Within r²SCAN, Sc4HfPt5 in No. 123 is found to have a bulk modulus of 146 GPa.

Within r²SCAN, Sc4GeC2S in No. 187 is found to have a bulk modulus of 119 GPa.

Within r²SCAN, YAu2Si in No. 62 is found to have a bulk modulus of 121 GPa.

MnNi9Cu2 in No. 123 was studied in r²SCAN, where its bulk modulus equals 199 GPa.

ordered Mg0.5Cd0.5Te in No. 31 was studied in r2SCAN+rVV10, where its bulk modulus equals 40 GPa.

Within r²SCAN, BaCa3Ga2 in Cmmm is found to have a bulk modulus of 24 GPa.

Ca3Mg4Au4 in No. 71 was studied in r²SCAN, where its bulk modulus equals 57 GPa.

YRuPd2Ga4 in No. 166 was studied in r²SCAN, where its bulk modulus equals 118 GPa.

Within r²SCAN, Ta2Nb2C3 in No. 12 is found to have a bulk modulus of 264 GPa.

Ta2PtAl3 in P63/mmc was studied in r²SCAN, where its bulk modulus equals 193 GPa.

Within r²SCAN, Ni3Co3S8 in No. 166 is found to have a bulk modulus of 133 GPa.

Within r²SCAN, Ag2CdZn3Ga2S8 in No. 1 is found to have a bulk modulus of 70 GPa.

MnFe2CuN in No. 123 was studied in r²SCAN, where its bulk modulus equals 174 GPa.

FeRh3 in No. 139 was studied in r²SCAN, where its bulk modulus equals 242 GPa.

Within r²SCAN, BaPt2Ge2 in Cmcm is found to have a bulk modulus of 64 GPa.

Pt3Cu3In2 in No. 47 was studied in r²SCAN, where its bulk modulus equals 173 GPa.